DFT results

## Al6CrTi(001) (No. 123), CrAl-terminated, with 2 Al beneath and, on the other side, terminated by 2 Al, with TiAl beneath
r2SCAN meta-GGA results
avg. surface energy γs: 1.75 J/m^2
azimuthally averaged mean surface stress (tensile > 0): -0.6 N/m

## L10 RhV(100), V-terminated, with Rh beneath and, on the other side, Rh-terminated, with V beneath
r2SCAN meta-GGA results
avg. surface energy γs: 2.69 J/m^2
azimuthally averaged mean surface stress (tensile > 0): 0.2 N/m

## W3Ti(111) (No. 225), Ti-terminated, with W beneath and, on the other side, W-terminated, with W and W beneath
r2SCAN meta-GGA results
avg. surface energy γs: 3.34 J/m^2
azimuthally averaged mean surface stress (tensile > 0): 1.8 N/m

## AgAlGeO4 (I-4), (110) surface, ending in O over Ge and, on the other side, ending in O over AgAl
r2SCAN meta-GGA results
avg. surface energy γs: 1.57 J/m^2
offset of occupied surface levels above the VB edge: 0.65 eV
azimuthally averaged mean surface stress (tensile > 0): 0.1 N/m

## ZrNiAl-type AlPdTb(11-21), terminated by 2 Pd, with 2 Tb beneath and, on the other side, Al-terminated, with Pd beneath
r2SCAN meta-GGA results
avg. surface energy γs: 1.30 J/m^2
azimuthally averaged mean surface stress (tensile > 0): 1.0 N/m

## Pt5MgGe(100) (No. 123), Pt3Ge-terminated, with MgPt2 beneath and, on the other side, MgPt2-terminated, with Pt3Ge beneath
r2SCAN meta-GGA results
avg. surface energy γs: 1.89 J/m^2
azimuthally averaged mean surface stress (tensile > 0): 2.4 N/m

## SnLa3O3(001) (No. 12), La-terminated, with O beneath and, on the other side, O-terminated, with La beneath
r2SCAN meta-GGA results
avg. surface energy γs: 0.96 J/m^2
azimuthally averaged mean surface stress (tensile > 0): -1.0 N/m

## A15 AuZr3(110) (No. 223), Zr-terminated, with Zr and Zr beneath and, on the other side, Au-terminated, with Zr beneath
r2SCAN meta-GGA results
avg. surface energy γs: 1.98 J/m^2
azimuthally averaged mean surface stress (tensile > 0): 1.5 N/m